Simulation summary

## bare (111) surface of Cu$_{2}$O, ordered monolayer of the alcohol C4H10O (R-OH → RO* + H*, R = butyl, H* on a surface anion), 4.84 molecules per nm², 3 per cell
optB88-vdW on rev-vdW-DF2 geometries results
remark: not checked against measurements; a non-stoichiometric surface may be more stable; not every molecule is bonded to the surface; protons moved, so the layer isn't quite the equation's product; includes a rearrangement of the surface
per-molecule reaction energy ΔE$_{r}$ (from the uncoated surface and gaseous reactant, ΔE$_{r}$ < 0 favorable): -1.46 eV